Simulation summary

| crystal | symmetry | case | theory | remark | result |
|---|---|---|---|---|---|
| hexagonal lanthanum(III) oxide | P-3m1, No. 164 | gallium substitutional on lanthanum neighboring a lanthanum-site vacancy, ground-state configuration along the migration path | r2SCAN meta-GGA | a rival form or path lies close; not checked against measurements | lowest of the three principal elastic dipole components, charge -3, Fermi level pinned to the VBM (positive = lattice dilation) -5.3 eV; elastic dipole P_mid (intermediate eigenvalue, positive for outward expansion of the crystal), charge -3, E_F = VBM -0.4 eV; highest principal component of the elastic dipole tensor, P_max (charge state -3, Fermi level at the valence band maximum, positive for expansion of the host) 0.3 eV |
| elemental silicon | - | nitrogen interstitial neighboring the oxygen interstitial, global-minimum configuration found for each charge state | DD-r²SCAN | - | lowest of the three principal elastic dipole components, charge +1, Fermi level pinned to the VBM (positive = lattice dilation) -4.1 eV; elastic dipole P_mid (intermediate eigenvalue, positive for outward expansion of the crystal), charge +1, E_F = VBM 7.2 eV; highest principal component of the elastic dipole tensor, P_max (charge state +1, Fermi level at the valence band maximum, positive for expansion of the host) 21.1 eV |
| indium gallium zinc oxide | P2/m, No. 10 | lithium substitutional on zinc, cation-ordered structure, lowest-energy configuration for each charge state | HSEsol | the supercell may bias an open shell's anisotropy; not checked against measurements | lowest of the three principal elastic dipole components, charge +1, Fermi level pinned to the VBM (positive = lattice dilation) -0.7 eV; elastic dipole P_mid (intermediate eigenvalue, positive for outward expansion of the crystal), charge +1, E_F = VBM 1.6 eV; highest principal component of the elastic dipole tensor, P_max (charge state +1, Fermi level at the valence band maximum, positive for expansion of the host) 4.7 eV |
| aluminium nitride | - | yttrium substitutional on aluminum neighboring an aluminum-site vacancy, ground-state configuration along the migration path | HSE06 hybrid DFT | a rival form or path lies close; not checked against measurements | lowest of the three principal elastic dipole components, charge -3, Fermi level pinned to the VBM (positive = lattice dilation) -10.7 eV; elastic dipole P_mid (intermediate eigenvalue, positive for outward expansion of the crystal), charge -3, E_F = VBM 41.9 eV; highest principal component of the elastic dipole tensor, P_max (charge state -3, Fermi level at the valence band maximum, positive for expansion of the host) 43.7 eV |
| zinc monoxide | - | titanium substitutional on zinc, global-minimum configuration found for each charge state | HSE06 hybrid DFT | not checked against measurements | lowest of the three principal elastic dipole components, charge +2, Fermi level pinned to the VBM (positive = lattice dilation) 5.0 eV; elastic dipole P_mid (intermediate eigenvalue, positive for outward expansion of the crystal), charge +2, E_F = VBM 8.0 eV; highest principal component of the elastic dipole tensor, P_max (charge state +2, Fermi level at the valence band maximum, positive for expansion of the host) 8.0 eV |
| 4H-carborundum | - | molybdenum substitutional on silicon, global-minimum configuration found for each charge state | HSE06 hybrid DFT | not checked against measurements | lowest eigenvalue of the elastic dipole tensor in charge state 0 (positive for lattice expansion) 7.5 eV; intermediate eigenvalue of the elastic dipole tensor in charge state 0 (positive for lattice expansion) 12.2 eV; elastic dipole tensor, max. principal value (q = 0, > 0 for expansion) 12.2 eV |
| magnesium monoxide | - | magnesium–oxygen divacancy, global-minimum configuration found for each charge state | HSE06 hybrid DFT | not checked against measurements | lowest of the three principal elastic dipole components, charge -2, Fermi level pinned to the VBM (positive = lattice dilation) 5.7 eV; elastic dipole P_mid (intermediate eigenvalue, positive for outward expansion of the crystal), charge -2, E_F = VBM 7.3 eV; highest principal component of the elastic dipole tensor, P_max (charge state -2, Fermi level at the valence band maximum, positive for expansion of the host) 7.3 eV |
| beta-gallia | - | potassium interstitial, ground-state configuration along the migration path | r2SCAN meta-GGA | a rival form or path lies close; not checked against measurements | lowest of the three principal elastic dipole components, charge +1, Fermi level pinned to the VBM (positive = lattice dilation) 18.3 eV; elastic dipole P_mid (intermediate eigenvalue, positive for outward expansion of the crystal), charge +1, E_F = VBM 21.3 eV; highest principal component of the elastic dipole tensor, P_max (charge state +1, Fermi level at the valence band maximum, positive for expansion of the host) 33.5 eV |
| cubic Y2O3 | Ia-3 | interstitial F, in the lowest form on its migration path | DFT (PBEsol) | a rival form or path lies close; not checked against measurements | lowest of the three principal elastic dipole components, charge -1, Fermi level pinned to the VBM (positive = lattice dilation) 3.9 eV; elastic dipole P_mid (intermediate eigenvalue, positive for outward expansion of the crystal), charge -1, E_F = VBM 6.0 eV; highest principal component of the elastic dipole tensor, P_max (charge state -1, Fermi level at the valence band maximum, positive for expansion of the host) 6.0 eV |
| carbon | Fd-3m, No. 227 | nitrogen interstitial, global-minimum configuration found for each charge state | HSE06 hybrid DFT | - | lowest of the three principal elastic dipole components, charge -1, Fermi level pinned to the VBM (positive = lattice dilation) 8.6 eV; elastic dipole P_mid (intermediate eigenvalue, positive for outward expansion of the crystal), charge -1, E_F = VBM 13.4 eV; highest principal component of the elastic dipole tensor, P_max (charge state -1, Fermi level at the valence band maximum, positive for expansion of the host) 64.8 eV |
| bixbyite indium sesquioxide | - | magnesium substitutional on indium neighboring an oxygen-site vacancy, global-minimum configuration found for each charge state | HSE06 hybrid DFT | the supercell may bias an open shell's anisotropy; not checked against measurements | lowest of the three principal elastic dipole components, charge +2, Fermi level pinned to the VBM (positive = lattice dilation) -5.6 eV; elastic dipole P_mid (intermediate eigenvalue, positive for outward expansion of the crystal), charge +2, E_F = VBM -0.2 eV; highest principal component of the elastic dipole tensor, P_max (charge state +2, Fermi level at the valence band maximum, positive for expansion of the host) 2.6 eV |
| monoclinic zirconium oxide | P2₁/c, No. 14 | carbon substitutional on oxygen neighboring a carbon substitutional on oxygen, global-minimum configuration found for each charge state | HSE06 hybrid DFT | the supercell may bias an open shell's anisotropy; not checked against measurements | lowest of the three principal elastic dipole components, charge +1, Fermi level pinned to the VBM (positive = lattice dilation) -1.2 eV; elastic dipole P_mid (intermediate eigenvalue, positive for outward expansion of the crystal), charge +1, E_F = VBM 2.4 eV; highest principal component of the elastic dipole tensor, P_max (charge state +1, Fermi level at the valence band maximum, positive for expansion of the host) 7.9 eV |
| α-Al2O3 | R-3c | Rh on Al's site, in its lowest form at each charge | DD-r²SCAN | the supercell may bias an open shell's anisotropy; not checked against measurements | lowest of the three principal elastic dipole components, charge -1, Fermi level pinned to the VBM (positive = lattice dilation) 9.5 eV; elastic dipole P_mid (intermediate eigenvalue, positive for outward expansion of the crystal), charge -1, E_F = VBM 17.4 eV; highest principal component of the elastic dipole tensor, P_max (charge state -1, Fermi level at the valence band maximum, positive for expansion of the host) 22.8 eV |
| zircon-type ZrSiO₄ | - | nitrogen substitutional on oxygen, global-minimum configuration found for each charge state | DD-r²SCAN | the supercell may bias an open shell's anisotropy; not checked against measurements | lowest eigenvalue of the elastic dipole tensor in charge state 0 (positive for lattice expansion) 1.3 eV; intermediate eigenvalue of the elastic dipole tensor in charge state 0 (positive for lattice expansion) 3.8 eV; elastic dipole tensor, max. principal value (q = 0, > 0 for expansion) 7.2 eV |
| indium monophosphide | - | phosphorus-on-indium antisite, global-minimum configuration found for each charge state | r2SCAN meta-GGA | - | lowest of the three principal elastic dipole components, charge +1, Fermi level pinned to the VBM (positive = lattice dilation) -6.3 eV; elastic dipole P_mid (intermediate eigenvalue, positive for outward expansion of the crystal), charge +1, E_F = VBM -6.3 eV; highest principal component of the elastic dipole tensor, P_max (charge state +1, Fermi level at the valence band maximum, positive for expansion of the host) 0.3 eV |
| m-hafnium dioxide | - | lanthanum substitutional on hafnium, global-minimum configuration found for each charge state | HSE06 hybrid DFT | not checked against measurements | lowest of the three principal elastic dipole components, charge -1, Fermi level pinned to the VBM (positive = lattice dilation) 14.1 eV; elastic dipole P_mid (intermediate eigenvalue, positive for outward expansion of the crystal), charge -1, E_F = VBM 19.6 eV; highest principal component of the elastic dipole tensor, P_max (charge state -1, Fermi level at the valence band maximum, positive for expansion of the host) 25.4 eV |